First-principles data

compound	case	functional	aluminum–nitrogen separation along the bond to the leaving group [Å]
intermediate in the aqueous cleavage of the Al-N bond of Al(NH2)2(NH3)-NHAl(NH2)2(NH3) (a cluster model of AlN) by H2O2 (keeping its O-O bond)	3 further explicit waters, etchant at 1 mol/L, a path on which the metal first binds the new group; at this point: with the bond whole and a new group other than water on the metal	B3LYP-D4/C-PCM	2.016